Simulation summary

| compound | space group | method | result |
|---|---|---|---|
| La<sub>8</sub>GaSb<sub>5</sub> | I-4 | r²SCAN+rVV10 | average net Bader charge per La atom 1.31 e; average net Bader charge per Ga atom -1.81 e; average net Bader charge per Sb atom -1.74 e |
| Sc<sub>11</sub>Pt<sub>4</sub>In<sub>9</sub> | Cmmm | r2SCAN meta-GGA | average net Bader charge per Sc atom 1.48 e; average net Bader charge per Pt atom -1.97 e; average net Bader charge per In atom -0.93 e |
| MnGe | C2/m | r2SCAN meta-GGA | average net Bader charge per Mn atom 0.63 e; average net Bader charge per Ge atom -0.63 e |
| CaY<sub>2</sub> | Cmcm | r2SCAN meta-GGA | average net Bader charge per Ca atom 1.00 e; average net Bader charge per Y atom -0.50 e |
| La<sub>2</sub>Cu<sub>2</sub>O<sub>2</sub>TeS | P4mm | r2SCAN meta-GGA | average net Bader charge per La atom 2.03 e; average net Bader charge per Cu atom 0.34 e; average net Bader charge per O atom -1.35 e; average net Bader charge per Te atom -0.92 e; average net Bader charge per S atom -1.12 e |
| MgPd<sub>6</sub>Ga<sub>5</sub> | Cmmm | r2SCAN meta-GGA | average net Bader charge per Mg atom 1.62 e; average net Bader charge per Pd atom -0.70 e; average net Bader charge per Ga atom 0.52 e |
| Au<sub>7</sub>Sn<sub>3</sub> | C2/m | r2SCAN meta-GGA | average net Bader charge per Au atom -0.36 e; average net Bader charge per Sn atom 0.84 e |
| NaGeVSe<sub>3</sub> | P2<sub>1</sub>/m | r²SCAN+rVV10 | average net Bader charge per Na atom 0.85 e; average net Bader charge per Ge atom 0.64 e; average net Bader charge per V atom 1.38 e; average net Bader charge per Se atom -0.96 e |
| Ti2PtAgAl2 | P-6m2 | r2SCAN meta-GGA | average net Bader charge per Ti atom 1.27 e; average net Bader charge per Pt atom -3.22 e; average net Bader charge per Ag atom -1.99 e; average net Bader charge per Al atom 1.34 e |
| UO<sub>2</sub> | Fm-3m | r²SCAN+U | average net Bader charge per U atom 2.63 e; average net Bader charge per O atom -1.32 e |
| Cs<sub>2</sub>Na<sub>12</sub>S<sub>7</sub> | P-3 | r2SCAN meta-GGA | average net Bader charge per Cs atom 0.73 e; average net Bader charge per Na atom 0.83 e; average net Bader charge per S atom -1.63 e |
| Ba<sub>2</sub>CrCl<sub>6</sub> | P2<sub>1</sub>/c | r²SCAN+U+rVV10 | average net Bader charge per Ba atom 1.62 e; average net Bader charge per Cr atom 1.37 e; average net Bader charge per Cl atom -0.77 e |
| Ni2RhAu | P4/mmm | r2SCAN meta-GGA | average net Bader charge per Ni atom 0.26 e; average net Bader charge per Rh atom -0.20 e; average net Bader charge per Au atom -0.33 e |
| La<sub>3</sub>Rh<sub>9</sub>P<sub>2</sub> | P-3m1 | r2SCAN meta-GGA | average net Bader charge per La atom 1.52 e; average net Bader charge per Rh atom -0.49 e; average net Bader charge per P atom -0.09 e |
| Sc<sub>5</sub>RhGa<sub>4</sub> | P4/mmm | r2SCAN meta-GGA | average net Bader charge per Sc atom 1.43 e; average net Bader charge per Rh atom -1.77 e; average net Bader charge per Ga atom -1.34 e |
| Li2Rh2P | P4/mbm | r2SCAN meta-GGA | average net Bader charge per Li atom 0.87 e; average net Bader charge per Rh atom -0.76 e; average net Bader charge per P atom -0.22 e |
| Sr<sub>3</sub>Ti<sub>2</sub>VO<sub>9</sub> | C2/m | r²SCAN+U | average net Bader charge per Sr atom 1.63 e; average net Bader charge per Ti atom 2.37 e; average net Bader charge per V atom 2.23 e; average net Bader charge per O atom -1.32 e |
| TiTaSbO<sub>6</sub> | P-1 | r2SCAN meta-GGA | average net Bader charge per Ti atom 2.37 e; average net Bader charge per Ta atom 3.03 e; average net Bader charge per Sb atom 2.04 e; average net Bader charge per O atom -1.24 e |
| Sm<sub>3</sub>Ni<sub>6</sub>Ga<sub>2</sub> | Im-3m | r2SCAN meta-GGA | average net Bader charge per Sm atom 1.22 e; average net Bader charge per Ni atom -0.50 e; average net Bader charge per Ga atom -0.30 e |
| Sr<sub>2</sub>TiPt<sub>4</sub>Ge<sub>3</sub> | P-4m2 | r2SCAN meta-GGA | average net Bader charge per Sr atom 1.40 e; average net Bader charge per Ti atom 1.39 e; average net Bader charge per Pt atom -1.21 e; average net Bader charge per Ge atom 0.21 e |
| ScAu<sub>8</sub>Ga<sub>2</sub> | P-1 | r2SCAN meta-GGA | average net Bader charge per Sc atom 1.72 e; average net Bader charge per Au atom -0.38 e; average net Bader charge per Ga atom 0.68 e |
| LiCrSi<sub>2</sub>O<sub>6</sub> pyroxene | C2/c | r²SCAN+U | average net Bader charge per Li atom 0.92 e; average net Bader charge per Cr atom 1.94 e; average net Bader charge per Si atom 3.34 e; average net Bader charge per O atom -1.59 e |
| K<sub>3</sub>Cu<sub>8</sub>Te<sub>2</sub>S<sub>4</sub> | C2/m | r2SCAN meta-GGA | average net Bader charge per K atom 0.81 e; average net Bader charge per Cu atom 0.34 e; average net Bader charge per Te atom -0.57 e; average net Bader charge per S atom -1.00 e |
| Rb<sub>2</sub>NaNp<sub>3</sub>S<sub>8</sub> | Pc | r²SCAN+rVV10 | average net Bader charge per Rb atom 0.84 e; average net Bader charge per Na atom 0.86 e; average net Bader charge per Np atom 2.04 e; average net Bader charge per S atom -1.08 e |